r²SCAN gives tetragonal Y₂AgZnAs₂O₂ (P4̄m2) (at 300 K) a median vg of heat-carrying phonons along the direction of lowest κ of 1.9 km s⁻¹ and a median phonon scattering time for heat-carrying modes in the direction of poorest heat conduction of 30 ps.

r2SCAN+U gives orthorhombic MgCrBO₄ (Pnma) (at 300 K) a median speed of the phonons responsible for heat conduction along the easiest heat-flow direction of 4.1 km s⁻¹ and a median phonon lifetime (heat-carrying modes, κ_max direction) of 9.8 ps.

r2SCAN+rVV10 gives AuPS2 (Pm) (at 600 K) a median speed of the phonons responsible for heat conduction along the easiest heat-flow direction of 4.0 km s⁻¹ and a median phonon lifetime (heat-carrying modes, κ_max direction) of 1.8 ps.

r2SCAN+rVV10 predicts that hexagonal PdO₂ (P6₃mc) (at 600 K) has a median speed of the phonons responsible for heat conduction along the easiest heat-flow direction of 3.7 km s⁻¹ and a median phonon lifetime (heat-carrying modes, κ_max direction) of 14 ps.

r²SCAN gives orthorhombic CdSbS₂Cl (Pnma) (at 300 K) a median vg of heat-carrying phonons along the direction of lowest κ of 1.4 km s⁻¹ and a median phonon scattering time for heat-carrying modes in the direction of poorest heat conduction of 10 ps.

r²SCAN predicts that YNb3S6 (P63/mcm) (at 600 K) has a median vg of heat-carrying phonons along the direction of lowest κ of 2.2 km s⁻¹ and a median phonon scattering time for heat-carrying modes in the direction of poorest heat conduction of 11 ps.

r2SCAN+rVV10 predicts that rhombohedral KGdS₂ (R3̄m) (at 300 K) has a median vg of heat-carrying phonons along the direction of lowest κ of 1.6 km s⁻¹ and a median phonon scattering time for heat-carrying modes in the direction of poorest heat conduction of 30 ps.

r2SCAN+U predicts that triclinic BaCoP₂O₇ (P1̄) (at 600 K) has a median vg of heat-carrying phonons along the direction of lowest κ of 1.6 km s⁻¹ and a median phonon scattering time for heat-carrying modes in the direction of poorest heat conduction of 3.5 ps.

r²SCAN gives tetragonal Mg₄CdS₅ (I4̄m2) (at 300 K) a median speed of the phonons responsible for heat conduction along the easiest heat-flow direction of 2.0 km s⁻¹ and a median phonon lifetime (heat-carrying modes, κ_max direction) of 13 ps.

r²SCAN predicts that KPtIO6 (P312) (at 600 K) has a median vg of heat-carrying phonons along the direction of lowest κ of 1.3 km s⁻¹ and a median phonon scattering time for heat-carrying modes in the direction of poorest heat conduction of 6.6 ps.

r²SCAN predicts that tetragonal Cu₂MgO₄ (I4₁/amd) (at 600 K) has a median speed of the phonons responsible for heat conduction along the easiest heat-flow direction of 3.6 km s⁻¹ and a median phonon lifetime (heat-carrying modes, κ_max direction) of 4.4 ps.

r2SCAN+rVV10 gives orthorhombic BiInS₃ (Pnma) (at 300 K) a median vg of heat-carrying phonons along the direction of lowest κ of 1.3 km s⁻¹ and a median phonon scattering time for heat-carrying modes in the direction of poorest heat conduction of 26 ps.

r2SCAN+rVV10 predicts that orthorhombic SnGeSe₂ (Pmn2₁) (at 600 K) has a median vg of heat-carrying phonons along the direction of lowest κ of 1.3 km s⁻¹ and a median phonon scattering time for heat-carrying modes in the direction of poorest heat conduction of 13 ps.

r²SCAN gives ThFeAsN (P4/nmm) (at 600 K) a median vg of heat-carrying phonons along the direction of lowest κ of 1.7 km s⁻¹ and a median phonon scattering time for heat-carrying modes in the direction of poorest heat conduction of 48 ps.

r2SCAN+rVV10 gives monoclinic Sn₂SeS (P2₁/m) (at 300 K) a median speed of the phonons responsible for heat conduction along the easiest heat-flow direction of 1.3 km s⁻¹ and a median phonon lifetime (heat-carrying modes, κ_max direction) of 7.4 ps.

r²SCAN gives La2MgO2Se2 (P-4m2) (at 300 K) a median vg of heat-carrying phonons along the direction of lowest κ of 1.9 km s⁻¹ and a median phonon scattering time for heat-carrying modes in the direction of poorest heat conduction of 40 ps.

r²SCAN gives Cs2ZrO3 (Cmcm) (at 300 K) a median vg of heat-carrying phonons along the direction of lowest κ of 1.3 km s⁻¹ and a median phonon scattering time for heat-carrying modes in the direction of poorest heat conduction of 3.6 ps.

r²SCAN predicts that HoOCl (P4/nmm) (at 300 K) has a median vg of heat-carrying phonons along the direction of lowest κ of 1.4 km s⁻¹ and a median phonon scattering time for heat-carrying modes in the direction of poorest heat conduction of 3.4 ps.